Li$_5$SbO$_5$ (C2/m), uniaxially strained by -3% along [001] by PBEsol => longest Li–X distance (X = first-shell neighbor) 2.217 Å, mean lateral strain ε$_{lat}$ 0.463 %
InLi3Se2 (Cmme) by PBEsol => longest Li–X distance (X = first-shell neighbor) 2.615 Å
LiAgS (Cmcm), ε$_{biax}$ = -2% in the (010) plane by LDA => longest Li–X distance (X = first-shell neighbor) 2.404 Å, relative change in the (010) interplanar spacing 1.389 %
ordered Na$_{0.5}$Li$_{0.5}$CuO$_2$ (P$\bar{1}$) by PBE => longest Li–X distance (X = first-shell neighbor) 2.413 Å
ordered Na$_{0.5}$Li$_{0.5}$SbSe$_2$ (Pmm2), uniaxially strained by -1% along [001] by r2SCAN => longest Li–X distance (X = first-shell neighbor) 2.858 Å, mean lateral strain ε$_{lat}$ 0.171 %